Computed values

carborundum (space group P3m1), ε_[0001] = +1%, uniaxial by PBEsol -> calculated bandgap 1.6 eV [experiment: unstrained SiC (4H, P63mc): band gap = 3.1 eV (298 K)]
HfSi3C4 (space group P3m1) by r²SCAN -> calculated bandgap 1.1 eV
GaInS2 (space group Pm) by HSE06@PBE -> calculated bandgap 1.8 eV
molybdenum(IV) selenide, 2D sheet by PBE+rVV10L -> calculated bandgap 1.5 eV